rSCAN gives B2 AlPd (-1% isotropic strain within the (110) plane) a near-Fermi-level density of states (DOS, window half-width ≈ 0.2 eV) of 0.301 states/eV per atom and an average v_F of 10.95 10⁵ m/s.

DFT-PBEsol predicts that an atomically thin sheet of HfSiTe (under an in-plane biaxial strain of +0.5%) (remark: doubtful) has a near-Fermi-level density of states (DOS, window half-width ≈ 0.2 eV) of 0.313 states/eV per atom.

DFT-PBE predicts that CuNi2Sn [Amm2] (pressure: 1.5 GPa) has a near-Fermi-level density of states (DOS, window half-width ≈ 0.2 eV) of 0.623 states/eV per atom.

DFT-PBE predicts that Se3Sn2TeZn2 [Pmmm] has a near-Fermi-level density of states (DOS, window half-width ≈ 0.2 eV) of 0.247 states/eV per atom.

TPSS predicts that Co6TaTi [P-6m2] has a near-Fermi-level density of states (DOS, window half-width ≈ 0.2 eV) of 1.027 states/eV per atom.

DFT-r2SCAN predicts that C3Nb4Ta2 [C2/m] (ordered C2/m structure with 50% unlike-atom pairs) has a near-Fermi-level density of states (DOS, window half-width ≈ 0.2 eV) of 0.240 states/eV per atom.

DFT-PBEsol predicts that CCr2N2Nb [P3m1] has a near-Fermi-level density of states (DOS, window half-width ≈ 0.2 eV) of 0.363 states/eV per atom.

DFT-PBE gives Heusler Cu2InY [Fm-3m] a near-Fermi-level density of states (DOS, window half-width ≈ 0.2 eV) of 0.351 states/eV per atom, an average v_F of 6.852 10⁵ m/s, a Hill shear modulus of 36.61 GPa, a Hill Young's modulus E_H of 95.94 GPa, an elastic modulus C11 of 121.8 GPa and an elastic modulus C12 of 65.62 GPa.